DFT results

According to HISS, Fe<sub>2</sub>CoNi<sub>4</sub> in Imm2, #44 (on the lattice of Fe2PtNi4) has a magnetization M of 1.64 μB/atom.
At the r2SCAN level, tricobalt carbide in R-3c, #167 shows a magnetization M of 0.96 μB/atom.
According to r2SCAN, Fe<sub>5</sub>Sn<sub>2</sub>Si in Cmmm, #65 (+3% uniaxial strain along [010]) (remark: not the ground state; doubtful: it relaxed to a cell whose proportions differ from the given one's by over 8%) has a magnetization M of 1.20 μB/atom.
According to r2SCAN, Fe3InCd2 in P4/mmm has a magnetization M of 1.39 μB/atom.